[optB88-vdW on rev-vdW-DF2 geometries] adsorbate-free monoclinic WO3(001) surface, ordered monolayer of the alcohol C8H18O (R-OH → RO* + H*, R = octyl, H* on a surface anion), 3.69 molecules per nm², 2 per cell (remark: not checked against measurements; protons moved, so the layer isn't quite the equation's product): average reaction energy per adsorbate (uncoated surface and gas as reference, negative = favourable) = -2.14 eV
[r2SCAN+rVV10] pristine (010) facet of Pnma NiSi (smallest lattice constant b), Si atom (in SiH3; bonded to 3 H, and to 2 Ni and Si of the surface) of reacted SiH4 (split into SiH3 (on Ni and Si) and H (on Si)), coverage 0.89 per nm² (remark: the thin slab distorts; the surface is metastable, as it has a lower form; other products may be lower): shortest Si–H bond length = 1.49 angstrom, maximum Si–H bond length = 1.65 angstrom, minimum Si–Ni bond distance to the substrate = 2.31 angstrom, Si-Ni bond length to surface (max) = 2.50 angstrom, adsorbate–surface Si–Si bond length = 2.33 angstrom, vertical distance above the highest heavy atom of the adsorbate-free surface = 1.7 angstrom